Computed values

Task: estimate the r²SCAN+rVV10 result for LuHBr2 (Immm).
Answer: mass per unit volume 5.35 g/cc, formation energy with respect to competing phases 171 meV atom⁻¹ and cohesive energy of the solid 3.97 eV per atom